Calculated properties

- Zn7In8SnP8S8 (P1), (-341) surface: r²SCAN surface energy γ 0.6 J m⁻²
- Bi4La5Se (Immm, no. 71), (105) face: r2SCAN+rVV10 work function Φ 3.4 eV
- SbSe (P-3m1), (0001) surface: r2SCAN+D4 surface energy γ 0.1 J m⁻²
- Ni2Gd2O5 (P4/mmm, no. 123), (102) face: r2SCAN+U ionization potential (IP) 5.3 eV
- Tl2NbTi3C2 (P3m1, no. 156), (0001) face: r2SCAN+rVV10 surface energy γ 2.0 J m⁻²
- SmRbO2 (R-3m, no. 166): r²SCAN formation energy per atom -2.9 eV atom⁻¹
- Nb4KSb5O18 (Cm, no. 8): r2SCAN+rVV10 theoretical density 5.57 g/cm³, energy relative to competing phases 32 meV atom⁻¹, cohesive energy per atom 5.57 eV atom⁻¹
- Fe6VGe (P4/mmm, no. 123), (001) face: RPBE adsorption energy of atomic hydrogen at the GGA-RPBE level -0.36 eV, E_ads of CH3 (RPBE) 0.70 eV, difference in adsorption energy (H minus CH3) calculated with the RPBE functional -1.06 eV
- CdZnGeS4 (I-4): r²SCAN V/N 22 Å^3/atom
- Th2Ni5Rh5 (Pmmm): r²SCAN formation energy per atom -0.5 eV atom⁻¹
- ilmenite-type LiAsO3 (R-3): HSE06 calculated E_gap 5.8 eV
- UH3CPO5 (P-1): r2SCAN+rVV10 modulus of elasticity in shear 17 GPa, elastic modulus (E) 42 GPa
- samarium(III) bromide (SmBr3) (Cmcm, no. 63), treated as non-magnetic: r2SCAN+rVV10 formation energy per atom -2.2 eV atom⁻¹ [lab value: SmBr3 (Cmcm): formation enthalpy = -857 kJ/mol]
- orthorhombic strontium stannate (Pnma, no. 62): the study of doping limits (r2SCAN, against HSE06's band edges) CBM energy minus n-type Fermi-level pinning energy -0.94 eV, p-type dopability limit above the valence band edge 0.93 eV
- Sn2Tl2S5 (C2/c, no. 15): r2SCAN+rVV10 formation energy per atom -0.5 eV atom⁻¹
- HfNi4Au (F-43m), (311) surface, no spin: r²SCAN surface energy γ 2.4 J m⁻²
- Bi4RhGe5O18 (P1): r²SCAN (remark: the magnetic order is undecided) largest atomic magnetic moment 0.44 μ_B, net magnetization 0.03 T, magnetic energy difference ΔE = E_other − E_FM (lowest-energy other order) 0.0 meV per magnetic atom
- Ni2CuO4 (Fd-3m, no. 227): r²SCAN theoretical density 6.09 g/cm³, energy relative to competing phases -15 meV atom⁻¹, cohesive energy per atom 4.51 eV atom⁻¹, DOS at the Fermi level 0.62 per eV per atom
- AlW2C (P63/mmc, no. 194), (20-21) face: r²SCAN surface energy γ 2.0 J m⁻²
- AgMg8Al15O32 (R-3m): HSE06 calculated E_gap 2.4 eV
- MgPb2TeO6 (Fm-3m, no. 225), (100) face: r²SCAN (remark: the crystal distorts in a learned potential) semilocal ionization energy 6.37 eV, electron affinity χ from a semilocal functional 2.86 eV
- AlBi3S6 (P21/m, no. 11): r2SCAN+rVV10 formation energy per atom -0.6 eV atom⁻¹
- Cd3Rh2Mg3 (P-62m, no. 189): r²SCAN formation energy per atom -0.3 eV atom⁻¹
- Rb6HgS4 (P63mc): DD-RSH-CAM with spin-orbit coupling calculated energy by which the lowest direct gap exceeds the band gap with the DD-RSH-CAM functional 0.00 eV
- In3CoBi12O28 (C2, no. 5): r²SCAN magnetic moment 0.0 μB per atom
- La2Ni2Si2C (C2/m): r²SCAN theoretical density 6.02 g/cm³, energy relative to competing phases 90 meV atom⁻¹, cohesive energy per atom 5.46 eV atom⁻¹, DOS at the Fermi level 0.49 per eV per atom
- MnScSi (P-62m, no. 189), double counting: fixed, kelvin: 600: r2SCAN+DMFT at 600 K with a fixed double counting magnetic-ion contribution to the states at the poorer edge of the DMFT gap (0 if there is no gap or a wide band sets it) 0.00 %
- MnGe2Se4 (Pnma), neutral Ge vacancy: r²SCAN M_tot(with vacancy) − M_tot(pristine) 1.14 μ_B
- CdBiO3 (R3, no. 146): r2SCAN+rVV10 V/N 14 Å^3/atom
- ZrHf3C4 (Pm-3m, no. 221), (100) face, slab: large: r²SCAN ΔE_O* (r2SCAN) -0.17 eV
- SnMn3C (Pm-3m, no. 221): r²SCAN modulus of elasticity in shear 62 GPa, elastic modulus (E) 153 GPa
- CuCa2Ge (Amm2, no. 38): r²SCAN V/N 25 Å^3/atom